{"compound": "silicon oxidation by aqueous H2O2 in the cluster approximation (Si-Si bond of Si(SiH3)2(OH)-SiH3)", "system": "2 further explicit waters, etchant at 1 mol/L, multistep oxidation", "method": "LC-ωPBE-D3(BJ)/SMD//B3LYP-D4", "remark": "this method missed its lab check; the change with temperature is unreliable", "log10 of the reaction rate per bond in 1/s from the Eyring equation at 80 °C with 1 M etchant": -7.5}